Simulation summary

crystal & symmetry & theory & result \\
\hline
Y6CN2S2 & C2/m & r2SCAN & mean Bader atomic volume of yttrium 16.3 Å^3; mean Bader atomic volume of carbon 21.0 Å^3; mean Bader atomic volume of nitrogen 17.8 Å^3; mean Bader atomic volume of sulfur 25.2 Å^3 \\
TlCuPaS3 & Cmcm & r2SCAN & mean Bader atomic volume of thallium 30.4 Å^3; mean Bader atomic volume of copper 13.3 Å^3; mean Bader atomic volume of protactinium 19.9 Å^3; mean Bader atomic volume of sulfur 27.9 Å^3 \\
Rb3Cu5O4 & P21/c & r2SCAN & mean Bader atomic volume of rubidium 28.1 Å^3; mean Bader atomic volume of copper 20.6 Å^3; mean Bader atomic volume of oxygen 15.2 Å^3 \\
Sr2Rh4SnSb3 & P-4m2 & r2SCAN & mean Bader atomic volume of strontium 18.6 Å^3; mean Bader atomic volume of rhodium 22.4 Å^3; mean Bader atomic volume of tin 21.3 Å^3; mean Bader atomic volume of antimony 24.1 Å^3 \\
Sr2Cu2Ag & Immm & r2SCAN & mean Bader atomic volume of strontium 21.1 Å^3; mean Bader atomic volume of copper 24.1 Å^3; mean Bader atomic volume of silver 30.3 Å^3 \\
Ca2PaPuO8 & Cmmm & r2SCAN & mean Bader atomic volume of calcium 11.8 Å^3; mean Bader atomic volume of protactinium 16.9 Å^3; mean Bader atomic volume of plutonium 13.3 Å^3; mean Bader atomic volume of oxygen 15.5 Å^3 \\
Pd2ZrTe4 & Cmcm & r2SCAN & mean Bader atomic volume of palladium 18.9 Å^3; mean Bader atomic volume of zirconium 15.8 Å^3; mean Bader atomic volume of tellurium 29.9 Å^3 \\
CoFe2F8 & I-42m & r2SCAN+U & mean Bader atomic volume of cobalt 9.5 Å^3; mean Bader atomic volume of iron 7.2 Å^3; mean Bader atomic volume of fluorine 12.2 Å^3 \\
MgAg5 & C2/m & r2SCAN & mean Bader atomic volume of magnesium 6.2 Å^3; mean Bader atomic volume of silver 19.6 Å^3 \\
RhGeTe & P21/c & r2SCAN & mean Bader atomic volume of rhodium 17.7 Å^3; mean Bader atomic volume of germanium 16.9 Å^3; mean Bader atomic volume of tellurium 25.7 Å^3 \\
Y6Zn23P & Fm-3m & r2SCAN & mean Bader atomic volume of yttrium 15.6 Å^3; mean Bader atomic volume of zinc 16.8 Å^3; mean Bader atomic volume of phosphorus 26.5 Å^3 \\
C7H20Cl3CoN4O5 & Pc & r2SCAN+rVV10 & mean Bader atomic volume of nitrogen 10.1 Å^3; mean Bader atomic volume of hydrogen 5.0 Å^3; mean Bader atomic volume of cobalt 8.0 Å^3; mean Bader atomic volume of carbon 7.3 Å^3; mean Bader atomic volume of oxygen 16.3 Å^3; mean Bader atomic volume of chlorine 21.1 Å^3 \\
LaTiPt2Cu & I-4m2 & r2SCAN & mean Bader atomic volume of lanthanum 20.5 Å^3; mean Bader atomic volume of titanium 10.9 Å^3; mean Bader atomic volume of platinum 25.1 Å^3; mean Bader atomic volume of copper 15.0 Å^3 \\
K4Re2OCl10 & I4/mmm & r2SCAN+rVV10 & mean Bader atomic volume of potassium 20.6 Å^3; mean Bader atomic volume of rhenium 13.0 Å^3; mean Bader atomic volume of oxygen 13.1 Å^3; mean Bader atomic volume of chlorine 29.4 Å^3 \\
ScFe4B & P6/mmm & r2SCAN & mean Bader atomic volume of scandium 11.0 Å^3; mean Bader atomic volume of iron 13.4 Å^3; mean Bader atomic volume of boron 9.5 Å^3 \\
Ba2SrZr2O7 & I4/mmm & r2SCAN & mean Bader atomic volume of barium 24.2 Å^3; mean Bader atomic volume of strontium 17.5 Å^3; mean Bader atomic volume of zirconium 9.7 Å^3; mean Bader atomic volume of oxygen 14.9 Å^3 \\
PtSnSb & P21/c & r2SCAN & mean Bader atomic volume of platinum 23.9 Å^3; mean Bader atomic volume of tin 21.8 Å^3; mean Bader atomic volume of antimony 24.8 Å^3 \\
ordered Zr0.5Ti0.5Sb0.5As0.5 & P-3m1 & r2SCAN & mean Bader atomic volume of zirconium 15.1 Å^3; mean Bader atomic volume of titanium 11.2 Å^3; mean Bader atomic volume of antimony 31.2 Å^3; mean Bader atomic volume of arsenic 25.6 Å^3 \\
NaIrAs & P4/nmm & r2SCAN & mean Bader atomic volume of sodium 9.6 Å^3; mean Bader atomic volume of iridium 20.1 Å^3; mean Bader atomic volume of arsenic 27.5 Å^3 \\
Na14LiBa14N6 & Fm-3m & r2SCAN & mean Bader atomic volume of sodium 50.3 Å^3; mean Bader atomic volume of lithium 3.8 Å^3; mean Bader atomic volume of barium 42.2 Å^3; mean Bader atomic volume of nitrogen 21.5 Å^3 \\
Zr3Ir & I-42m & r2SCAN & mean Bader atomic volume of zirconium 17.9 Å^3; mean Bader atomic volume of iridium 29.5 Å^3 \\
Mg14CrCu & P-6m2 & r2SCAN & mean Bader atomic volume of magnesium 12.3 Å^3; mean Bader atomic volume of chromium 58.6 Å^3; mean Bader atomic volume of copper 41.4 Å^3 \\
Na4ScPu3S8 & R-3m & r2SCAN & mean Bader atomic volume of sodium 9.4 Å^3; mean Bader atomic volume of scandium 10.6 Å^3; mean Bader atomic volume of plutonium 20.2 Å^3; mean Bader atomic volume of sulfur 32.2 Å^3 \\
NbMn3 & R-3m & r2SCAN & mean Bader atomic volume of niobium 16.6 Å^3; mean Bader atomic volume of manganese 13.8 Å^3 \\